Computed values

subsurface interstitial O under the Ru(10-10) surface, the most weakly bound atom of an adsorbed layer of 14.4 O atoms/nm² (10 per cell), with the others left on the surface, most stable site up to 2.15 Å deep by rev-vdW-DF2 => lowest of the three vibrational frequencies of O (host atoms fixed) 575 1/cm, O vib. freq. (fixed host, 2nd highest of 3 modes) 590 1/cm, frequency ν of the stiffest of the three localized O modes with the host held fixed 678 1/cm
an extra O atom in amorphous Ru80P20, in one cell, at the highest saddle of the easiest endless path, with nearby atoms Ru 1.98, Ru 1.98, Ru 1.98, Ru 2.02, Ru 2.41 Å away by r²SCAN (remark: a learned potential made the glass; no mode is imaginary here, as the unstable one also moves the host) => lowest of the three O vibrational frequencies with host atoms fixed 444 1/cm, intermediate of the three vibrational eigenfrequencies of the O atom in a static host 516 1/cm, frequency of the highest of three localized O vibrations with the host held fixed 595 1/cm
single O atom inserted into amorphous Ti42Si8N50, in one cell, at the most stable site, with nearby atoms Si 1.64, Ti 2.10, Ti 2.21 Å away by r²SCAN (remark: a most stable site has a host atom moved to another place, and a lower one may have been missed; a learned potential made the glass) => lowest of the three O vibrational frequencies with host atoms fixed 329 1/cm, intermediate of the three vibrational eigenfrequencies of the O atom in a static host 359 1/cm, frequency of the highest of three localized O vibrations with the host held fixed 733 1/cm
atomic O on the N-terminated ε-TaN(10-11) surface, the most weakly bound atom of an adsorbed layer of 4.8 O atoms/nm² (4 per cell), with the others left on the surface, most stable site by rev-vdW-DF2 => lowest of the three vibrational frequencies of O (host atoms fixed) 337 1/cm, O vib. freq. (fixed host, 2nd highest of 3 modes) 519 1/cm, frequency ν of the stiffest of the three localized O modes with the host held fixed 546 1/cm
subsurface interstitial O under the Ni/Si-terminated NiSi(010) surface, axes b < a < c, the most weakly bound atom of an adsorbed layer of 5.2 O atoms/nm² (3 per cell), with the others left on the surface, most stable site up to 2.15 Å deep by rev-vdW-DF2 (remark: a whole plane shifted sideways, so it may depend on the slab's size; metastable, as a structure with a displaced host atom lies lower) => lowest of the three vibrational frequencies of O (host atoms fixed) 358 1/cm, O vib. freq. (fixed host, 2nd highest of 3 modes) 399 1/cm, frequency ν of the stiffest of the three localized O modes with the host held fixed 630 1/cm
interstitial oxygen just below the Al/Ru-terminated (110) surface of RuAl, 1.3 O atoms/nm², most stable site 2.15 to 4.3 Å deep by rev-vdW-DF2 => lowest of the three vibrational frequencies of O (host atoms fixed) 352 1/cm, O vib. freq. (fixed host, 2nd highest of 3 modes) 397 1/cm, frequency ν of the stiffest of the three localized O modes with the host held fixed 622 1/cm